Relaxed structures from a DFT study of the reaction SiH3Cl* → SiH2Cl* + H* on Si-terminated tetragonal WSi2(112) precovered with 4.8 CH3 per nm²

They can include metastable forms and reference structures, such as a clean host or a free molecule. Learned potentials proposed many of the starting structures, and made any amorphous part.

A slab (C6H18Si60W24), relaxed in rev-vdW-DF2 with the first 48 atoms held:
108
Lattice="12.8777 0 0 -3.2607 9.6582 0 0 0 27.5" pbc="T T F"
Si 3.079 3.092 6
Si 9.518 3.092 6
Si -0.154 6.311 6
Si 6.285 6.311 6
Si 3.051 9.531 6
Si 9.49 9.531 6
Si 5.51 2.3 6.67
Si 11.949 2.3 6.67
Si 2.276 5.519 6.67
Si 8.715 5.519 6.67
Si -0.957 8.739 6.67
Si 5.482 8.739 6.67
W 1.479 1.485 7.322
W 7.918 1.485 7.322
W 4.685 4.705 7.322
W 11.124 4.705 7.322
W 1.451 7.924 7.322
W 7.89 7.924 7.322
Si 3.887 0.671 7.973
Si 10.326 0.671 7.973
Si 0.654 3.89 7.973
Si 7.093 3.89 7.973
Si 3.86 7.109 7.973
Si 10.299 7.109 7.973
Si 3.085 3.098 8.643
Si 9.524 3.098 8.643
Si -0.148 6.317 8.643
Si 6.29 6.317 8.643
Si 3.057 9.537 8.643
Si 9.496 9.537 8.643
W 5.493 2.283 9.294
W 11.932 2.283 9.294
W 2.26 5.503 9.294
W 8.699 5.503 9.294
W -0.973 8.722 9.294
W 5.465 8.722 9.294
Si 1.462 1.468 9.946
Si 7.901 1.468 9.946
Si 4.668 4.688 9.946
Si 11.107 4.688 9.946
Si 1.435 7.907 9.946
Si 7.874 7.907 9.946
Si 3.893 0.676 10.616
Si 10.332 0.676 10.616
Si 0.66 3.896 10.616
Si 7.099 3.896 10.616
Si 3.866 7.115 10.616
Si 10.304 7.115 10.616
W 9.514 3.091 11.232
W 3.08 3.101 11.26
W -0.15 6.31 11.263
W 6.294 6.322 11.253
W 3.058 9.541 11.267
W 9.492 9.538 11.258
Si 5.52 2.298 11.899
Si 11.955 2.261 11.872
Si 2.273 5.518 11.886
Si 8.71 5.489 11.906
Si -0.961 8.752 11.887
Si 5.471 8.752 11.899
Si 7.942 1.511 12.739
Si 11.081 4.748 12.656
Si 1.439 1.457 12.828
Si 4.661 4.678 12.783
Si 1.419 7.903 12.83
Si 7.865 7.898 12.779
W 3.906 0.693 13.132
W 3.877 7.121 13.131
W 10.316 7.132 13.135
W 10.339 0.684 13.169
W 0.675 3.929 13.167
W 7.123 3.915 13.159
Si 6.246 6.273 13.846
Si 3.037 3.067 13.857
Si -0.208 6.301 13.875
Si 3.026 9.515 13.861
Si 9.424 9.491 13.893
Si 11.581 2.748 14.209
Si 5.453 2.441 14.53
Si 9.16 2.856 14.49
Si 2.278 5.636 14.513
Si 8.744 5.586 14.506
Si 5.564 8.691 14.526
Si -0.969 8.841 14.503
C 8.942 2.415 16.338
H 8.284 1.539 16.416
C 5.303 2.424 16.431
C 2.256 5.622 16.415
C 8.663 5.854 16.395
C 5.534 8.542 16.434
C -0.961 8.84 16.406
H 8.557 6.938 16.565
H 4.409 1.868 16.748
H 5.462 7.481 16.719
H 2.036 0.189 16.768
H 9.91 2.149 16.791
H 5.231 3.462 16.796
H 1.492 4.939 16.812
H 3.247 5.313 16.786
H 2.063 6.643 16.782
H -1.673 8.111 16.819
H 0.052 8.603 16.766
H 6.189 1.966 16.894
H 8.492 3.235 16.911
H 7.819 5.333 16.869
H 9.604 5.528 16.867
H 6.445 8.975 16.875
H 4.661 9.062 16.854
